{"compound": "Li2NbBiO6 (lithium niobium bismuth oxide)", "space_group": "R3, #146", "system": "+1% uniaxial strain parallel to [0001]", "method": "LDA", "hole effective mass (harmonic mean over directions) [m_e]": 1.933, "E_strained − E_unstrained [meV atom⁻¹]": 0.229, "σ (uniaxial, tension positive) [GPa]": 1.099}
{"compound": "ScLuO3 (scandium lutetium oxide)", "space_group": "R-3c, #167", "method": "GGA-PBE", "hole effective mass (harmonic mean over directions) [m_e]": 0.770}
{"compound": "B2CS", "space_group": "R3m", "system": "at 1.5 GPa", "method": "GGA-PBEsol", "hole effective mass (harmonic mean over directions) [m_e]": 0.396}
{"compound": "w-BN", "space_group": "P63mc", "system": "-0.8% biaxial strain in the (11-20) plane", "method": "GLLB-SC", "hole effective mass (harmonic mean over directions) [m_e]": 0.674}
{"compound": "ordered PbHgS1.75Se0.25", "space_group": "Cm, #8", "method": "GGA-PBEsol", "remark": "doubtful", "hole effective mass (harmonic mean over directions) [m_e]": 0.581}
{"compound": "willemite-II silicon nitride", "system": "+2.4% uniaxial strain parallel to [111]", "method": "GLLB-SC", "remark": "doubtful", "hole effective mass (harmonic mean over directions) [m_e]": 1.402}
{"compound": "TeSiO4", "space_group": "Cmmm", "method": "PBE+D3", "hole effective mass (harmonic mean over directions) [m_e]": 0.506}
{"compound": "GaAl2Sb3 (gallium aluminum antimonide)", "space_group": "Imm2, #44", "system": "+1% uniaxial strain parallel to [010]", "method": "GGA-PBE", "hole effective mass (harmonic mean over directions) [m_e]": 0.104, "E_strained − E_unstrained [meV atom⁻¹]": 0.696, "σ (uniaxial, tension positive) [GPa]": 0.746}
{"compound": "Ruddlesden-Popper Sr2ZrO4", "space_group": "I4/mmm", "system": "-1.5% biaxial strain in the (001) plane", "method": "BLYP", "hole effective mass (harmonic mean over directions) [m_e]": 1.484, "E_strained − E_unstrained [meV atom⁻¹]": 5.317, "⟨σ∥⟩ (tension positive) [GPa]": -3.621}
{"compound": "K4ZnP2 (potassium zinc phosphide)", "space_group": "R-3m, #166", "system": "+1.5% shear deformation between [0001] and [1-100]", "method": "r²SCAN", "remark": "doubtful", "hole effective mass (harmonic mean over directions) [m_e]": 2.699}
{"compound": "Al2InP2As", "space_group": "Imm2, #44", "method": "GGA-PBEsol", "hole effective mass (harmonic mean over directions) [m_e]": 0.247}
{"compound": "ordered W0.25Mo0.75Se1.25Te0.75", "space_group": "P3m1, #156", "method": "rev-vdW-DF2", "hole effective mass (harmonic mean over directions) [m_e]": 1.367}
{"compound": "Al2GaAs3 (aluminum gallium arsenide)", "space_group": "I-4m2, #119", "system": "+1% (110) biaxial strain", "method": "SCAN", "hole effective mass (harmonic mean over directions) [m_e]": 0.198, "E_strained − E_unstrained [meV atom⁻¹]": 1.836, "⟨σ∥⟩ (tension positive) [GPa]": 1.203}
{"compound": "GeSi2N4", "space_group": "Pm, #6", "system": "+1% (001) biaxial strain", "method": "GFN1-xTB (tight binding)", "hole effective mass (harmonic mean over directions) [m_e]": 2.001, "E_strained − E_unstrained [meV atom⁻¹]": 2.182, "⟨σ∥⟩ (tension positive) [GPa]": 2.995}
{"compound": "SnC3Si", "space_group": "R3m, #160", "method": "mBJ", "hole effective mass (harmonic mean over directions) [m_e]": 0.443}
{"compound": "ordered Ge0.5Si0.5O2", "space_group": "Cmmm, #65", "system": "+1.6% uniaxial strain parallel to [100]", "method": "GLLB-SC", "hole effective mass (harmonic mean over directions) [m_e]": 1.468}
{"compound": "SnSi5C6", "space_group": "P3m1, #156", "system": "-3% (0001) biaxial strain", "method": "GGA-PBE", "hole effective mass (harmonic mean over directions) [m_e]": 0.610, "⟨σ∥⟩ (tension positive) [GPa]": -17.07}
{"compound": "lead(II) oxide", "system": "two-dimensional crystal, uniaxially strained in-plane by +2.4%, normal to a shortest lattice vector", "method": "r²SCAN", "hole effective mass (harmonic mean over directions) [m_e]": 2.321, "E_strained − E_unstrained [meV atom⁻¹]": 0.674, "in-plane uniaxial stress (+ tensile, − compressive) [N/m]": 0.403}
{"compound": "Na2K2PBr", "space_group": "P4mm, #99", "method": "GGA-PBE", "remark": "doubtful: the gap is so narrow that the bands may be inverted", "hole effective mass (harmonic mean over directions) [m_e]": 0.301}
{"compound": "BaPbTi2O6 (barium lead titanium oxide)", "space_group": "P4/mmm, #123", "system": "lattice fixed to that of BaPbZr2O6", "method": "GGA-PBE", "remark": "doubtful", "hole effective mass (harmonic mean over directions) [m_e]": 1.680}
{"compound": "zinc-blende ZnS", "space_group": "F-43m", "observed": "hole mass = 0.59 m_e (zincblende, 300 K)", "method": "revPBE", "hole effective mass (harmonic mean over directions) [m_e]": 0.380}
{"compound": "HfZrSnS6 (hafnium zirconium tin sulfide)", "space_group": "P3m1, #156", "method": "PBE+D3(BJ)", "hole effective mass (harmonic mean over directions) [m_e]": 0.687}
{"compound": "LiBiV4O12 (lithium bismuth vanadium oxide)", "space_group": "P-1, #2", "system": "at 10 gigapascals", "method": "LAK", "remark": "doubtful", "hole effective mass (harmonic mean over directions) [m_e]": 0.851}
{"compound": "orthorhombic chromium vanadate", "space_group": "Cmcm, #63", "system": "+2.4% (010) biaxial strain, out-of-plane dimension fixed", "observed": "unstrained CrVO4 (Cmcm): ordered moment = 2.1 μB (for Cr, 4.2 K)", "method": "GGA-PBEsol", "remark": "not the ground state", "hole effective mass (harmonic mean over directions) [m_e]": 1.837, "largest atomic spin magnetic moment [μ_B]": 2.697, "E_strained − E_unstrained [meV atom⁻¹]": 10.52, "⟨σ∥⟩ (tension positive) [GPa]": 6.387}
{"compound": "Pb2SSe", "space_group": "Amm2", "method": "r2SCAN+rVV10", "hole effective mass (harmonic mean over directions) [m_e]": 0.220}
{"compound": "SrAl2TiO6 (strontium aluminum titanium oxide)", "space_group": "P4/mmm, #123", "method": "GGA-PBEsol", "hole effective mass (harmonic mean over directions) [m_e]": 0.627}
{"compound": "HfTiO4", "space_group": "P21/m", "system": "at 3 GPa", "method": "GLLB-SC", "hole effective mass (harmonic mean over directions) [m_e]": 1.761}
{"compound": "Mg3PAs", "space_group": "Pmm2", "method": "PBE+D3", "remark": "doubtful", "hole effective mass (harmonic mean over directions) [m_e]": 0.575}
{"compound": "TiBrCl", "space_group": "P4/nmm", "method": "WC", "hole effective mass (harmonic mean over directions) [m_e]": 2.292, "largest atomic spin magnetic moment [μ_B]": 1.694}
{"compound": "Ti3GeO8", "space_group": "Pm, #6", "system": "-2% uniaxial strain parallel to [010]", "method": "GGA-PBEsol", "remark": "doubtful", "hole effective mass (harmonic mean over directions) [m_e]": 3.471}
{"compound": "ordered Sc0.4In0.2Al0.4N", "space_group": "C2/m, #12", "method": "GGA-PBE", "remark": "doubtful", "hole effective mass (harmonic mean over directions) [m_e]": 0.561}
{"compound": "Al4Br7 (aluminum bromide)", "space_group": "R-3m, #166", "method": "r²SCAN", "hole effective mass (harmonic mean over directions) [m_e]": 2.646}